Calculated properties

r²SCAN+rVV10 predicts that a bilayer of GaSe-type GaInS2 (S-Ga-In-S from the bottom) on SnS2 midway between AbC AbbA and AbC BccB stacking (sites lettered from the bottom, anions in capitals, strained to a common lattice) (remark: not checked against measurements) has an energy relative to AbC AbbA stacking of 15.36 meV per unit cell, an interlayer separation measured between the facing planes of atoms of 3.220 Å and an electrostatic potential jump from the vacuum below to the vacuum above of -402.6 mV.